Calculated properties

Formula & System & Theory & Remark & Number of contacts per unit area between film Ti and electrode O atoms [per nm²] & Shortest Ti(film)–O(electrode) distance [Å] & Average length of interfacial contacts between Ti atoms of the film and O atoms of the electrode [Å] & Number of contacts per unit area between film O and electrode Sr atoms [per nm²] & Shortest O(film)–Sr(electrode) distance [Å] & Average length of interfacial contacts between O atoms of the film and Sr atoms of the electrode [Å] \\
\hline
a shorted capacitor of tetragonal (P4mm) BaTiO3 (001) between SrO-ended SrRuO3(001) electrodes & 21 cation planes thick, ending in TiO2, cubic perovskite SrRuO3 strained to fit the film, abrupt single-domain model, at the interface that the polarization points toward & r²SCAN+rVV10 & not checked against measurements & 6.4 & 1.83 & 1.83 & 25.4 & 2.81 & 2.81 \\